Calculated properties

Compound, Space group, Case, Functional, Remark, Result
Si(100)-(2×1):Cl with Cl–Si–Si–Cl dimers, -, "O atom (bonded to Ru; one of 2 alike) of intact adsorbed RuO4, surface coverage 0.85 nm⁻²", r2SCAN ΔSCF on r2SCAN+rVV10 geometries, "its lab check passed, but had no case like this; at best metastable, as a reacted form is lower; a bond of the surface opens; less sure, as electrons probably drifted into a level that the hole pulls down", BE(O 1s) relative to E_vac of the surface prior to adsorption (single-line experimental calibration) 536.56 eV
InGaZnO4, P2/m, "Sn on In's site next to Zn on Ga's site, with its cations ordered, in its lowest form at each charge", DD-r2SCAN, not checked against measurements, minimum principal component of the elastic dipole tensor for q = 0 (positive = expansive) -0.3 eV; intermediate eigenvalue of the elastic dipole tensor in charge state 0 (positive for lattice expansion) 1.1 eV; maximum eigenvalue of the elastic dipole tensor Pij for q = 0 (positive = expansive) 2.6 eV
(101) face of alpha-cristobalite SiO₂ carrying 4.9 hydroxyls per square nanometre as single silanols, -, "Zr atom (in C7H12NZr; bonded to H, N and 5 C, and to O of the surface) of the adsorbed product of the step O-Zr(C5H5)(NMe2)2* → O-ZrH(C5H5)(NMe2)* + MeN=CH2 (earlier: ZrCp(NMe2)3 binds at O-H and loses NMe2 as HNMe2), surface coverage 0.61 nm⁻²", HSE06 ΔSCF on r2SCAN+rVV10 geometries, "its lab check passed, but had no case like this; its calibration, in a metal, may not carry over; the product may have lower forms; less sure for a transition metal in a compound", BE(Zr 3d5/2) relative to E_vac of the surface prior to adsorption (single-line experimental calibration) 186.50 eV
amorphous ZrO₂/amorphous Al₂O₃ heterostructure, -, Al atom (bonded to 3 O at 1.84 to 1.86 Å and 1 Zr at 3.18 Å; 1.6 Å from the defect's centre; 0.2 Å into the amorphous ZrO2 from the interface) at an O vacancy (charge 0; 1.7 Å into the amorphous ZrO2 from the interface) in a stack, HSE06 ΔSCF, atoms' shifts narrowly missed their lab check; one small model of the interface; the frozen core made Al's shifts 12% off in test molecules, "EB(Al 2p, with defect) − EB(Al 2p, same atom without defect) -1.19 eV"